When Hf substituting for Co in Co [Fm-3m] (12.5% Hf) is calculated with GGA-PBEsol, the density of states within about 0.4 eV of the Fermi level is 1.227 states/eV per atom, the spin polarisation near the Fermi level is -48.05 %, the net spin moment of the cell is 9.056 μB and the largest spin moment on one atom is 1.710 μB. When Ta4GeS7 [R3m] (middle pair) is calculated with HSE06, the density of states within about 0.4 eV of the Fermi level is 0.419 states/eV per atom. When Sc10Ge4N3 [I4/mmm] is calculated with HSE06, the density of states within about 0.4 eV of the Fermi level is 0.495 states/eV per atom. We ran r²SCAN on the Zr_Ti defect (site 1 of 2) in Ti3Rh [Cmcm] (on 1 of 24 sublattice sites) and found that its density of states within about 0.4 eV of the Fermi level is 0.934 states/eV per atom. We ran r²SCAN on Chevrel-phase YMo6Se8 and found that its density of states within about 0.4 eV of the Fermi level is 0.321 states/eV per atom. We ran GGA-PBEsol on V2CGe [R3m] and found that its density of states within about 0.4 eV of the Fermi level is 0.666 states/eV per atom. We ran r2SCAN+rVV10+SOC on HfZrSbAs [P63mc] and found that its density of states within about 0.4 eV of the Fermi level is 0.292 states/eV per atom. We ran TM on the As_Ge defect in Ta6AlGe [Pm-3] (on 1 of 4 sublattice sites) and found that its density of states within about 0.4 eV of the Fermi level is 1.022 states/eV per atom. When Pd2Sn [P-62m] is calculated with GGA-PBEsol, the density of states within about 0.4 eV of the Fermi level is 0.295 states/eV per atom, the shear modulus (Hill average) is 45.01 GPa, the Young's modulus (Hill average) is 123.2 GPa, the elastic constant C11 is 238.7 GPa, the elastic constant C12 is 145.9 GPa and the elastic constant C13 is 130.6 GPa. When Y2IrAuC [P4/mmm] is calculated with r2SCAN+SOC, the density of states within about 0.4 eV of the Fermi level is 0.326 states/eV per atom. When Zr9Mo4O3 [P63/mmc] is calculated with GGA-PBEsol, the density of states within about 0.4 eV of the Fermi level is 0.697 states/eV per atom. We ran vdW-DF-cx on the neutral Vac_V defect (site 2 of 3) in KV5S8 [C2/m] (28-atom host supercell) and found that its density of states within about 0.4 eV of the Fermi level is 0.584 states/eV per atom, its spin polarisation near the Fermi level is 4.78 %, its net spin moment of the cell is 2.188 μB and its largest spin moment on one atom is 0.882 μB.